First-principles data

Q: What does HSE06 give for Ge<sub>3</sub>TeS<sub>2</sub> (P3m1)?
A: The calculated minimum direct energy gap is 0.79 eV.

Q: What does HSE06, as a correction to r2SCAN+rVV10 give for SrTaO<sub>2</sub>N(2 0 1) (P4/mmm) (remark: about 0.5 eV more on a face of like energy)?
A: The HSE06-calculated ionization energy (IE) is 4.95 eV and the depth of the HSE06 conduction band edge below the vacuum level at the most stable surface is 3.33 eV.

Task: estimate the r2SCAN, against HSE06's band edges result for Na<sub>Cd</sub> in Cd<sub>4</sub>OS<sub>3</sub> (Pmn2<sub>1</sub>).
Answer: E<sub>C</sub> − E<sub>D</sub> 1.08 eV, distance of the deepest charge transition level from the closer band edge 0.69 eV and dopant acceptor level above the VBM 0.69 eV

Q: What does r2SCAN+rVV10 give for the (001) surface of MgRuGe (P4/nmm)?
A: The surface energy γ is 0.96 J/m2.

Task: estimate the r2SCAN result for BaAg<sub>2</sub>Al<sub>3</sub> intermetallic (P6/mmm).
Answer: cell volume per atom 21.6 A^3/atom

Q: What does r2SCAN+rVV10 give for the (1 1 0) facet of lanthanum gold oxide (La<sub>3</sub>AuO) (Pm-3m) (remark: perhaps lowered by a distortion)?
A: The surface energy γ is 0.88 J/m2.

Q: What does r2SCAN give for lithium neodymium tungsten oxide (Li<sub>3</sub>Nd<sub>3</sub>W<sub>2</sub>O<sub>12</sub>) (Ia-3d)?
A: The ρ<sub>calc</sub> is 6.91 g cm⁻³ and the formation energy ΔE<sub>cp</sub> relative to the most competing phases is -19 meV/atom.

Task: estimate the r2SCAN result for calcium indium antimonide (Ca<sub>5</sub>In<sub>2</sub>Sb<sub>6</sub>) (Pbam).
Answer: cell volume per atom 30.7 A^3/atom

Q: What does r2SCAN give for La<sub>3</sub>Zn<sub>4</sub>Ga<sub>4</sub> intermetallic (Immm)?
A: The net spin moment is 0.00 Bohr magnetons per atom.

Task: estimate the r2SCAN+rVV10 result for strontium manganese antimonide (SrMn<sub>2</sub>Sb<sub>2</sub>) (P-3m1).
Answer: shear elastic modulus 27 GPa and modulus of elasticity 69 GPa

Task: estimate the r2SCAN+rVV10 result for LaAu intermetallic (Cmcm).
Answer: E<sub>f</sub> -0.87 eV per atom

Task: estimate the r2SCAN+rVV10 result for CsCOF3 (P21/c).
Answer: compression modulus 15 GPa

Task: estimate the HSE06 result for O3-NaScO<sub>2</sub>.
Answer: net spin moment 0.00 Bohr magnetons per atom

In experiments on PbBr2 (Pnma), the density is 6.66 g/cm³ (given as specific gravity) and the cohesive energy is 2.4 eV per atom.
Q: What does r2SCAN+rVV10 give for cotunnite-type PbBr<sub>2</sub>?
A: The ρ<sub>calc</sub> is 6.71 g cm⁻³, the formation energy ΔE<sub>cp</sub> relative to the most competing phases is -392 meV/atom and the E<sub>coh</sub> per atom is 3.06 eV per atom.

Q: What does r2SCAN+D4 give for HfSeS(11-20) (P3m1)?
A: The surface energy γ is 0.92 J/m2.

Task: estimate the r2SCAN result for yttrium magnesium zirconium nitride (Y<sub>7</sub>MgZr<sub>8</sub>N<sub>16</sub>) (P-1).
Answer: ρ<sub>calc</sub> 6.40 g cm⁻³, formation energy ΔE<sub>cp</sub> relative to the most competing phases 14 meV/atom, E<sub>coh</sub> per atom 6.69 eV per atom and electronic density of states at the Fermi level N(E<sub>F</sub>) 0.23 per eV per atom

Q: What does r2SCAN+rVV10 give for the (3 3 1) facet of cadmium zinc telluride (Cd<sub>3</sub>ZnTe<sub>4</sub>) (P-43m)?
A: The surface energy γ is 0.47 J/m2.

Q: What does r2SCAN+rVV10 give for the (010) surface of InAsTe3 (Cmc21)?
A: The electron affinity E<sub>ea</sub> calculated with a semilocal XC functional is 4.77 eV and the semilocal IP is 5.20 eV.

Task: estimate the r2SCAN result for the (010) surface of PaFeAl (C2/m) (no spin).
Answer: surface energy γ 1.64 J/m2

Q: What does r2SCAN give for barium magnesium germanide (Ba<sub>2</sub>Mg<sub>6</sub>Ge<sub>3</sub>) (P-62m)?
A: The cell volume per atom is 26.3 A^3/atom.

Q: What does a learned potential, in random cells that it relaxed and DFT didn't give for MgTiN2 (R-3m) (pair: Mg Ti)?
A: The chemical ordering energy from an ML potential on its own optimized structures, without DFT reoptimization is 44 meV/atom.

Task: estimate the r2SCAN result for KGeIO6 (P312).
Answer: net spin moment 0.00 Bohr magnetons per atom

Task: estimate the HSE06 with spin-orbit coupling result for HgGa4Sb4Te (R3m).
Answer: HSE06+SOC band gap 0.30 eV, HSE06 spin splitting at the valence band maximum 0.000 meV, VBM k-linear spin-splitting strength (HSE06+SOC) 0.05 eV Å, relative weight of the Rashba component in the HSE06 valence-band-edge spin texture 0.00 %, CBM spin splitting (HSE06) 0.000 meV and CBM k-linear spin-splitting strength (HSE06+SOC) 0.54 eV Å

Task: estimate the band alignment (HSE06, as a correction to r2SCAN+rVV10) result for the (1 1 0) facet of gallium tin telluride (Ga<sub>2</sub>SnTe) (I-42d).
Answer: band-edge margin for hydrogen production at pH 7 with the HSE06 hybrid functional 0.23 eV, E(O₂/H₂O) − E<sub>V</sub> (HSE06, pH 7) -0.57 eV and min(HER margin, OER margin) at pH = 7 (HSE06, most stable surface) -0.57 eV